{"compound": "diamond-cubic Ge", "space_group": "Fd-3m", "system": "Cr substituting for Ge, 1 in 54", "method": "PBEsol", "remark": "doubtful: the moment doesn't fit the electron count, so bands are partly filled on this k-mesh", "D(E) averaged from about 0.4 eV below to about 0.4 eV above EF [states/eV per atom]": 0.111, "spin polarisation of the electronic states near the Fermi level [%]": 19.28, "net spin magnetisation per cell [μ_B]": 2.37, "maximum local spin moment [μ_B]": 2.508}
{"compound": "SiS2", "space_group": "Pna2_1", "system": "(100) surface plane, slab thickness = 11.7 Å", "method": "PBEsol", "specific surface energy [J/m^2]": 0.7}